Crystal  Space group  System  Method  Remark  Result
Y-Mg compound YMg9  Cmmm, no. 65  -  DFT (r2SCAN)  -  maximum phonon frequency ω_max at the Gamma point (no NAC) 252 cm-1; minimum optical vibrational frequency 113 cm-1; Y vibrational wavenumber (in phase with its own images) 133 cm-1
ZrSn3O8 (zirconium tin oxide)  P2/m, no. 10  -  DD-r²SCANH with spin-orbit coupling  -  energy by which the lowest direct gap exceeds the band gap with the DD-r2SCANH functional 0.00 eV
SiTeS  I2_12_12_1, no. 24  (1 0 3) surface  r²SCAN+rVV10  may be polar  surface energy per unit area 0.63 J/m²
Hf2TlC  P63/mmc  -  r²SCAN, intrinsic part, bands filled at 300 K  -  intrinsic spin Hall conductivity calculated with r²SCAN -465 ħ/e S/cm; r²SCAN intrinsic SHC for a spin current polarized along its flow direction 231 ħ/e S/cm
NiHfGe2O7  P1, no. 1  -  DFT (r2SCAN)  -  net spin moment 0.00 μ_B/atom
In3GaBi4  P-43m  -  r²SCAN+rVV10  -  volumetric mass density 8.01 g/cm^3; signed distance to the hull of all other phases (positive above) 85 meV/atom; atomisation energy per atom 2.57 eV/atom; electronic density of states at the Fermi level N(E_F) 0.56 per eV per atom
Bi8Te9 (bismuth telluride)  R-3m, no. 166  -  r²SCAN+rVV10  -  elastic shear modulus 19 GPa; E-modulus 47 GPa
LiVN2  I-42d  (100) surface  DFT (r2SCAN)  -  surface energy per unit area 1.67 J/m²
Li-Ni-Be compound LiNi2Be  Fm-3m, no. 225  (3 3 1) surface, spin-unpolarized  DFT-PBEsol  -  vacuum work function 3.67 eV
La2Al3Th2Si3O5  R-3m, no. 166  -  r²SCAN, with independent particles  -  imaginary part of the film's refractive index at 365 nm 1.99; index of refraction of the film at 365 nm 3.07
NaHoTe2  R-3m  -  hybrid DFT (HSE06)  4f levels left out  calculated band gap 1.80 eV
Cu3Au-type Pd3Sn  -  (2 1 1) surface  DFT (r2SCAN)  -  vacuum work function 4.56 eV
CaB2C16  Cmmm  -  DFT (r2SCAN)  -  degree of cancellation of the positive thermal expansivity contribution by negative-γ phonon modes at T = 300 K (r2SCAN meta-GGA) 5 %; mean linear thermal expansion coefficient at 300 K within the full quasi-harmonic approximation (r2SCAN) 4.4 ppm/K
Mo-Tc compound MoTc  P-3m1, no. 164  (10-10) surface  r²SCAN+rVV10  -  vacuum work function 4.44 eV
Ni-Ir-Zn compound Ni3IrZn4  P4/mmm, no. 123  -  DFT (r2SCAN)  -  intrinsic resistivity at 300 K 9.5 μΩ-cm
vacancy-ordered double perovskite Cs2TeBr6  -  (1 0 0) surface  r²SCAN+rVV10  -  surface energy per unit area 0.26 J/m²
Hg3IrO6 (mercury iridium oxide)  R-3, no. 148  (01-12) surface  DFT (r2SCAN)  -  surface energy per unit area 0.29 J/m²
TlInGaI3  P21/m  (102) surface  r²SCAN+rVV10  perhaps lowered by a distortion  surface energy per unit area 0.27 J/m²
Re-Al-Sn compound ReAl2Sn  P2_1/c, no. 14  -  DFT (r2SCAN)  -  net spin moment 0.00 μ_B/atom
Na4Au2O  P4/nmm  (001) surface  DFT (r2SCAN)  -  vacuum work function 2.31 eV
KLiBaMgP2  Pmma, no. 51  -  DFT (r2SCAN)  -  net spin moment 0.00 μ_B/atom
BiAuO2  P21/m  -  DFT (r2SCAN)  -  net spin moment 0.00 μ_B/atom
LiAlSi7As2  P63mc  -  hybrid DFT (HSE06)  -  calculated band gap 0.41 eV
ordered CdIn2SnAs0.25P3.75  Cm, no. 8  temperature: 300  Boltzmann equation in r²SCAN+rVV10  -  isotropically averaged lattice contribution to the thermal conductivity at 300 K (vdW-corrected r2SCAN) 20.1 W m⁻¹ K⁻¹; r2SCAN BTE phonon thermal conductivity κ_ph in the direction of poorest heat conduction at 300 K 18.69 W m⁻¹ K⁻¹; κ_L anisotropy (max/min) at 300 K from the r²SCAN phonon BTE 1.13; mean relative spectral width of the phonon modes at 300 K from Boltzmann transport theory at the r²SCAN level 0.47 %
Cs3VTe4 (cesium vanadium telluride)  Cmc2_1, no. 36  -  Boltzmann equation in r²SCAN+rVV10  -  wave-like tunneling fraction of the lattice thermal conductivity at 300 K from the Boltzmann transport equation with r2SCAN 50.07 %; κ_L anisotropy (max/min) at 300 K from the r²SCAN phonon BTE 1.24; r2SCAN BTE phonon thermal conductivity κ_ph in the direction of poorest heat conduction at 300 K 0.19 W m⁻¹ K⁻¹; mean relative spectral width of the phonon modes at 300 K from Boltzmann transport theory at the r²SCAN level 7.28 %; isotropically averaged lattice contribution to the thermal conductivity at 300 K (vdW-corrected r2SCAN) 0.21 W m⁻¹ K⁻¹
CaRe4Si2 (calcium rhenium silicide)  Pnnm, no. 58  -  DFT (r2SCAN)  -  E_f -0.36 eV/atom
HfZrSi  Fmmm  -  DFT (r2SCAN)  -  elastic shear modulus 102 GPa; E-modulus 247 GPa
Ni-Pt-Zn compound Ni3PtZn4  I4/mmm, no. 139  -  DFT (r2SCAN)  -  volumetric mass density 10.64 g/cm^3; signed distance to the hull of all other phases (positive above) 25 meV/atom; atomisation energy per atom 3.52 eV/atom; electronic density of states at the Fermi level N(E_F) 0.26 per eV per atom
La2Sn2O7 pyrochlore  -  wavelength: 213, thickness: 1200, diameter: 40, bias: 3, gap: HSE06, bands: semilocal  HSE06, with r²SCAN's spin-orbit correction  -  calculated bandgap of the photodiode absorber 4.47 eV
ZnGe5As2  P-4m2, no. 115  -  r²SCANh  -  calculated band gap 0.16 eV
ZnInAsTe  R3m  temperature: 300  r²SCAN+rVV10  -  phonon thermal conductivity along the c axis at 300 K from r2SCAN Boltzmann transport calculations 10.93 W m⁻¹ K⁻¹; isotope effect P = κ_pure/κ_nat − 1 on the lattice thermal conductivity at 300 K in vdW-corrected r2SCAN 1.6 %
Y-Mg-Co compound YMgCo4  F-43m, no. 216  -  DFT (r2SCAN)  -  E_f -0.07 eV/atom